In2AlSb2As (P3m1), neutral In-on-Al antisite, 24-atom cell
functional: GGA-PBEsol
mean outward displacement of first-shell atoms from the defect site: 0.112 Å
largest atomic shift in the host crystal: 0.128 Å